formula & symmetry & functional & density of states within about 0.2 eV of the Fermi level [states/eV per atom] \\
\hline
Li4CaHgSn2 & R-3m & PBE & 0.359 \\